Simulation summary

crystal & space group & theory & result \\
\hline
K$_{3}$AgMn$_{2}$Br$_{8}$ & P-3m1 & HSE06 hybrid DFT & theoretical bandgap 3.66 eV \\
MgTcF$_{6}$ & P-31c & r2SCAN meta-GGA & average volume per atom 12.4 Å³ per atom \\
CsLaPo2 & R-3m & r²SCAN+rVV10 shifted to the HSE06 gap & n(0) 2.54; optical dielectric constant 6.46; n at 589 nm 2.93; Δn(λ → ∞) 0.138; birefringence at 589 nm 0.283; direct absorption onset at α = 1 μm⁻¹ 2.50 eV \\
AuGaBrCl$_{3}$ & P1 & r²SCAN+rVV10 & nearest-neighbour Ga–Cl distance 2.15 angstrom; nearest-neighbour Au–Cl distance 2.32 angstrom; nearest-neighbour Ga–Br distance 2.41 angstrom \\